DFT results

Task: estimate the HSE06+SOC result for Si0.9375Ge0.0625/Si0.75Ge0.25 on Si(001).
Answer: electron barrier from the first layer into the second 0.061 eV, hole barrier from the first layer into the second -0.198 eV, calculated first layer's gap 1.073 eV and calculated second layer's gap 0.935 eV

Task: estimate the HSE06+SOC result for Zn0.5625Cd0.4375S0.9375Se0.0625/Zn0.625Cd0.375S0.8125Se0.1875 on GaAs(001).
Answer: electron barrier from the first layer into the second 0.038 eV, hole barrier from the first layer into the second -0.097 eV, calculated first layer's gap 2.527 eV and calculated second layer's gap 2.468 eV

Task: estimate the HSE06+SOC result for the interface of CdS0.25Se0.5625Te0.1875 with MgSe1−xTex (x = 0.125), strained to GaSb (001).
Answer: electron barrier from the first layer into the second 1.140 eV, hole barrier from the first layer into the second 0.585 eV, calculated first layer's gap 1.278 eV and calculated second layer's gap 3.004 eV

Q: What does HSE06+SOC give for the interface of InxAl1−xSb (x = 0.1875) with AlSb, strained to InAs (001)?
A: The electron barrier from the first layer into the second is 0.007 eV, the hole barrier from the first layer into the second is 0.141 eV, the calculated first layer's gap is 1.271 eV and the calculated second layer's gap is 1.419 eV.

Q: What does HSE06+SOC give for the interface of GaAs with GaAs1−xPx (x = 0.1875), strained to GaAs (001)?
A: The electron barrier from the first layer into the second is 0.098 eV, the hole barrier from the first layer into the second is 0.057 eV, the calculated first layer's gap is 1.304 eV and the calculated second layer's gap is 1.459 eV.

Q: What does HSE06+SOC give for MgS/AlAs0.1875P0.625Sb0.1875 on Si0.125Ge0.875(110) (remark: this method failed a lab check: barrier for electrons)?
A: The electron barrier from the first layer into the second is -0.433 eV.

Q: What does HSE06+SOC give for CdS0.125Se0.875/Cd0.0625Mg0.9375Se0.75Te0.25 on CdS0.125Se0.875(001)?
A: The electron barrier from the first layer into the second is 1.203 eV, the hole barrier from the first layer into the second is 0.155 eV, the calculated first layer's gap is 1.446 eV and the calculated second layer's gap is 2.804 eV.

Task: estimate the HSE06+SOC result for the interface of InAs1−xSbx (x = 0.375) with InAs1−xSbx (x = 0.1875), strained to InAs (001) (remark: a layer has next to no gap).
Answer: electron barrier from the first layer into the second -0.107 eV, hole barrier from the first layer into the second 0.197 eV, calculated first layer's gap 0.022 eV and calculated second layer's gap 0.112 eV

Task: estimate the a dielectric-dependent hybrid+SOC result for Ba0.5Sr0.5Hf0.75Sn0.25O3/La0.5Bi0.5LuO3 on Ba0.5Sr0.5Hf0.75Sn0.25O3(001) (remark: this method failed a lab check: barrier for electrons).
Answer: electron barrier from the first layer into the second -1.129 eV

Task: estimate the HSE06+SOC result for the interface of Ge with Si1−xGex (x = 0.4375), strained to Si0.5625Ge0.4375 (001).
Answer: electron barrier from the first layer into the second -0.281 eV, hole barrier from the first layer into the second 0.590 eV, calculated first layer's gap 0.672 eV and calculated second layer's gap 0.981 eV

Q: What does HSE06+SOC give for the interface of CdS1−xTex (x = 0.375) with ZnxMg1−xTe (x = 0.5625), strained to CdS0.625Te0.375 (001)?
A: The electron barrier from the first layer into the second is 1.277 eV, the hole barrier from the first layer into the second is -0.228 eV, the calculated first layer's gap is 1.298 eV and the calculated second layer's gap is 2.347 eV.

Q: What does HSE06+SOC give for AlSb/Al0.8125Ga0.1875Sb on AlSb(110)?
A: The electron barrier from the first layer into the second is -0.011 eV, the hole barrier from the first layer into the second is -0.096 eV, the calculated first layer's gap is 1.543 eV and the calculated second layer's gap is 1.437 eV.

Q: What does HSE06+SOC give for the interface of GaAs1−xSbx (x = 0.6875) with Al0.3125Ga0.6875As0.4375Sb0.5625, strained to InP (001)?
A: The electron barrier from the first layer into the second is 0.210 eV, the hole barrier from the first layer into the second is 0.265 eV, the calculated first layer's gap is 0.652 eV and the calculated second layer's gap is 1.127 eV.

Task: estimate the a dielectric-dependent hybrid+SOC result for the interface of LaScxIn1−xO3 (x = 0.25) with KNbO3, strained to KNbO3 (001) (remark: this method failed a lab check: barrier for electrons).
Answer: electron barrier from the first layer into the second -2.735 eV

Q: What does HSE06+SOC give for the interface of InxAl1−xP (x = 0.1875) with GaP, strained to GaP (001)?
A: The electron barrier from the first layer into the second is 0.529 eV, the hole barrier from the first layer into the second is -0.383 eV, the calculated first layer's gap is 2.072 eV and the calculated second layer's gap is 2.218 eV.

Task: estimate the HSE06+SOC result for the interface of AlP with AlxGa1−xP (x = 0.75), strained to Al0.75Ga0.25P (001).
Answer: electron barrier from the first layer into the second 0.145 eV, hole barrier from the first layer into the second -0.142 eV, calculated first layer's gap 2.239 eV and calculated second layer's gap 2.242 eV

Q: What does HSE06+SOC give for the interface of InxAl1−xP (x = 0.25) with In0.125Al0.875P0.6875Sb0.3125, strained to GaAs (110)?
A: The electron barrier from the first layer into the second is -0.097 eV, the hole barrier from the first layer into the second is -0.731 eV, the calculated first layer's gap is 2.154 eV and the calculated second layer's gap is 1.326 eV.

Q: What does HSE06+SOC give for the interface of In0.0625Al0.9375As0.5P0.5 with In0.5625Ga0.4375As0.1875P0.8125, strained to Al0.75Ga0.25As (110)?
A: The electron barrier from the first layer into the second is -0.017 eV, the hole barrier from the first layer into the second is -0.403 eV, the calculated first layer's gap is 2.018 eV and the calculated second layer's gap is 1.597 eV.

Q: What does HSE06+SOC give for Ge/In0.625Al0.375P on Ge(110) (remark: this method failed a lab check: barrier for electrons)?
A: The electron barrier from the first layer into the second is 0.200 eV.

Task: estimate the a dielectric-dependent hybrid+SOC result for the interface of CaZrxSn1−xO3 (x = 0.5) with SrZrO3, strained to KTaO3 (001) (remark: this method failed a lab check: barrier for electrons).
Answer: electron barrier from the first layer into the second -0.595 eV

Task: estimate the a dielectric-dependent hybrid+SOC result for β-Ga2O3/β-Al0.5In0.25Ga1.25O3 on β-Al0.5In0.25Ga1.25O3(001).
Answer: electron barrier from the first layer into the second 0.203 eV, calculated first layer's gap 4.972 eV and calculated second layer's gap 5.105 eV

Task: estimate the HSE06+SOC result for the interface of InxGa1−xP (x = 0.9375) with In0.8125Ga0.1875As0.0625P0.9375, strained to InP (001).
Answer: electron barrier from the first layer into the second 0.025 eV, hole barrier from the first layer into the second -0.072 eV, calculated first layer's gap 1.365 eV and calculated second layer's gap 1.317 eV

Q: What does HSE06+SOC give for Al0.625Ga0.375N/Al0.75Ga0.25N on AlN(0001)?
A: The electron barrier from the first layer into the second is 0.196 eV, the calculated first layer's gap is 4.692 eV and the calculated second layer's gap is 5.042 eV.

Task: estimate the HSE06+SOC result for the interface of ZnTe with MgS1−xTex (x = 0.5625), strained to GaSb (001).
Answer: electron barrier from the first layer into the second -0.014 eV, hole barrier from the first layer into the second 0.949 eV, calculated first layer's gap 1.959 eV and calculated second layer's gap 2.893 eV

Q: What does HSE06+SOC give for GaAs0.5625P0.4375/GaAs0.75P0.25 on GaAs(110)?
A: The electron barrier from the first layer into the second is -0.057 eV, the hole barrier from the first layer into the second is -0.066 eV, the calculated first layer's gap is 1.591 eV and the calculated second layer's gap is 1.468 eV.

Q: What does a dielectric-dependent hybrid+SOC give for the interface of BiAlxY1−xO3 (x = 0.75) with SrSnxTi1−xO3 (x = 0.5), strained to SrTiO3 (001) (remark: this method failed a lab check: barrier for electrons)?
A: The electron barrier from the first layer into the second is 1.034 eV.

Q: What does HSE06+SOC give for In0.75Ga0.25P/GaAs0.3125P0.6875 on GaAs(001)?
A: The electron barrier from the first layer into the second is 0.227 eV, the hole barrier from the first layer into the second is -0.185 eV, the calculated first layer's gap is 1.615 eV and the calculated second layer's gap is 1.656 eV.

Task: estimate the HSE06+SOC result for the interface of Si1−xGex (x = 0.59375) with Ge, strained to Ge (110).
Answer: electron barrier from the first layer into the second 0.080 eV, hole barrier from the first layer into the second -0.262 eV, calculated first layer's gap 0.899 eV and calculated second layer's gap 0.716 eV

Q: What does HSE06+SOC give for Al0.3125Ga0.6875As0.625Sb0.375/GaAs on GaAs(001)?
A: The electron barrier from the first layer into the second is -0.313 eV, the hole barrier from the first layer into the second is 0.407 eV, the calculated first layer's gap is 1.210 eV and the calculated second layer's gap is 1.304 eV.

Q: What does HSE06+SOC give for the interface of AlxGa1−xAs (x = 0.3125) with In0.3125Al0.6875As0.25P0.75, strained to GaAs (001)?
A: The electron barrier from the first layer into the second is -0.179 eV, the hole barrier from the first layer into the second is 0.519 eV, the calculated first layer's gap is 1.718 eV and the calculated second layer's gap is 2.057 eV.

Q: What does HSE06+SOC give for the interface of In0.125Al0.875As0.5625Sb0.4375 with Al0.8125Ga0.1875As0.375Sb0.625, strained to InP (001)?
A: The electron barrier from the first layer into the second is 0.056 eV, the hole barrier from the first layer into the second is -0.199 eV, the calculated first layer's gap is 1.556 eV and the calculated second layer's gap is 1.413 eV.

Task: estimate the HSE06+SOC result for AlAs0.5P0.5/In0.3125Ga0.6875P on AlAs0.5P0.5(110).
Answer: electron barrier from the first layer into the second 0.428 eV, hole barrier from the first layer into the second -0.343 eV, calculated first layer's gap 2.064 eV and calculated second layer's gap 2.149 eV